HSE06 gives Ta4Pd5Au (Cmmm) a computed Eg of 0.0 eV. HSE06 gives Ba2LaTaO6 (R-3) (+1.2% biaxial strain parallel to (10-10)) a computed Eg of 5.0 eV.